| Compound | Symmetry | Case | Functional | Remark | Result |
|---|---|---|---|---|---|
| C | #227 | single vacancy neighboring a tin substitutional, charge -1, spin 1/2, about C2h symmetry, nucleus: C with 3 C at 1.51 Å and 1 Sn at 2.08 Å, 2.84 Å from the atom with the most spin, mean of 2 alike | r²SCAN on HSE06 geometries | - | atomic spin population (Voronoi partitioning) -0.009 electrons |
| monoclinic ZrO₂ | #14 | interstitial hydrogen atom neighboring lanthanum substituting for zirconium, charge -1, spin 1/2, about C1 symmetry, nucleus: Zr with 7 O at 2.14 to 2.23 Å and 1 H at 2.37 Å, with the most spin | DD-PBE0 on HSE06 geometries | this charge is never the stable one | atomic spin population (Voronoi partitioning) 0.371 electrons |
| m-HfO₂ | - | barium substituting for hafnium, charge -1, spin 1/2, about C1 symmetry, nucleus: Hf with 7 O at 2.04 to 2.21 Å, 2.16 Å from the atom with the most spin | r²SCAN on HSE06 geometries | this charge is never the stable one | atomic spin population (Voronoi partitioning) -0.006 electrons |
| Ge | - | interstitial chromium atom, at the measured lattice, charge +1, spin 5/2, about Td symmetry, nucleus: Ge with 4 Ge at 2.43 to 2.44 Å, 5.01 Å from the atom with the most spin, mean of 4 alike | r²SCAN on HSE06 geometries | - | atomic spin population (Voronoi partitioning) 0.006 electrons |
| Si | - | interstitial chlorine atom, charge 0, spin 1/2, about C2 symmetry, nucleus: Si with 4 Si at 2.36 Å, 5.04 Å from the atom with the most spin, mean of 2 alike | r²SCAN on HSE06 geometries | the cell is far too small for this state; sensitive to the k-mesh | atomic spin population (Voronoi partitioning) 0.004 electrons |
| cubic Y2O3 | Ia-3 | Zn on Y's site, charge -2, spin 1/2, on the Y site with 6 O at a mean 2.28 Å, about C1 symmetry, nucleus: Y with 6 O at 2.29 to 2.32 Å, 3.12 Å from the atom with the most spin | PBEsol on HSE06 geometries | this charge is never the stable one | atomic spin population (Voronoi partitioning) 0.089 electrons |
| ordered Hf₀.₅Zr₀.₅O₂ | #7 | rhodium substituting for hafnium, polar orthorhombic phase, Hf and Zr in alternate (001) planes, charge +1, spin 1, about C1 symmetry, nucleus: Rh with 6 O at 1.80 to 2.07 Å, part of the defect and with the most spin | PBEsol on HSE06 geometries | - | atomic spin population (Voronoi partitioning) 0.985 electrons |
| anatase TiO₂ | - | chromium substituting for titanium, charge +2, spin 1, about Cs symmetry, nucleus: Ti with 6 O at 1.86 to 2.02 Å, 3.0 Å from the atom with the most spin, mean of 2 alike | r²SCAN on HSE06 geometries | a lower, rearranged state exists; the ground state is unsure | atomic spin population (Voronoi partitioning) 0.009 electrons |
| HfSiO₄ | #141 | hafnium vacancy defect neighboring titanium substituting for hafnium, charge -1, spin 1/2, about C1 symmetry, nucleus: Si with 4 O at 1.58 to 1.66 Å, 3.21 Å from the atom with the most spin | r²SCAN on HSE06 geometries | this charge is never the stable one | atomic spin population (Voronoi partitioning) -0.001 electrons |
| A-La₂O₃ | - | zirconium substituting for lanthanum neighboring nitrogen substituting for oxygen, charge +1, spin 1/2, on the O site with 6 La at a mean 2.73 Å, about C1 symmetry, nucleus: La with 6 O at 2.36 to 2.81 Å and 1 N at 2.64 Å, 2.64 Å from the atom with the most spin | HSE06 | this charge is never the stable one | atomic spin population (Voronoi partitioning) 0.039 electrons; s contribution to the site's PAW-sphere spin magnetisation 0.004 electrons; p-projected spin magnetization within the atom's PAW sphere 0.016 electrons; Nd↑ − Nd↓ in the atom's PAW sphere 0.008 electrons; f-orbital spin population in the atom's PAW sphere 0.005 electrons |
| beta-SiC | - | silicon vacancy defect neighboring phosphorus substituting for silicon, 3C polytype, charge 0, spin 3/2, about Cs symmetry, nucleus: P with 4 C at 1.75 to 1.84 Å, part of the defect, 4.91 Å from the atom with the most spin | r²SCAN on HSE06 geometries | - | atomic spin population (Voronoi partitioning) 0.007 electrons |
| alpha-quartz SiO₂ | - | interstitial potassium atom neighboring zirconium substituting for silicon, charge 0, spin 1/2, about C1 symmetry, nucleus: Zr with 4 O at 1.98 to 2.03 Å, part of the defect and with the most spin | r²SCAN on HSE06 geometries | this charge is never the stable one | atomic spin population (Voronoi partitioning) 0.653 electrons |